Simulation summary

a-HfO2 (6.7 OH/nm²), butylsilane adsorbed, A = 1.19 nm², P = 10 Pa
functional: transition-state theory on HSE06-D3(BJ)//r2SCAN+rVV10
remark: not checked against measurements; one patch of a glass that a learned potential made
log10 of the fractional coverage of physisorbed or chemisorbed intact molecules in equilibrium with the gas at 250 °C, not counting reactions: -3.7

pristine TiN(100), tricarbonyl(trimethylenemethane)ruthenium adsorbed on a full inhibitor layer of acetone (bound by acetone → C3H5O* + ½ H2; 3.4 per nm²), A = 1.78 nm², P = 10 Pa
functional: transition-state theory on optB88-vdW//r2SCAN+rVV10
remark: not checked against measurements; its electronic state is in doubt; with estimated vibrations
log10 of the fractional coverage of physisorbed or chemisorbed intact molecules in equilibrium with the gas at 250 °C, not counting reactions: -8.6